[HISS] interstitial H near the interface of amorphous Al2O3 on monolayer MoS2, 0.1 Å into the monolayer MoS2 from interface 2, bonded to 1 O at charge +1, bonded to 1 Al at charge -1 (remark: one site in one model; shallow levels aren't counted; includes a wider rearrangement of the stack; its depth differs with its charge): charge state of lowest formation energy for E_F from E_v to E_c of monolayer MoS2 = 1 e
[HSE06+D3(BJ)] an O dangling bond (backed by two Hf) with Cl in place of the O near the interface of amorphous HfO2 on monolayer MoS2, 1.2 Å into the amorphous HfO2 from interface 1 (remark: one site in one model; shallow levels aren't counted): charge state of lowest formation energy for E_F from E_v to E_c of monolayer MoS2 = 0.00 e